RuCuGa2 [No. 67] was studied in r2SCAN, where its Ru-4d N(E_F) per eV per Ru atom equals 0.74, its Cu-3d N(E_F) per eV per Cu atom equals 0.070, its Ga-4s N(E_F) per eV per Ga atom equals 0.027 and its Ga-4p N(E_F) per eV per Ga atom equals 0.14.
Ti2PdPtCu2In2 [P-4m2] was studied in r2SCAN, where its ħω_p equals 2.82 eV, its root mean square (RMS) electron velocity on the Fermi surface equals 3.19 ×10⁵ m/s, its resistivity–mean free path product (ρλ) equals 21.4 ×10⁻¹⁶ Ω m², its smallest intraband plasma frequency equals 2.72 eV, its ω_p,max equals 2.88 eV and its resistivity × MFP along the best axis equals 20.2 ×10⁻¹⁶ Ω m².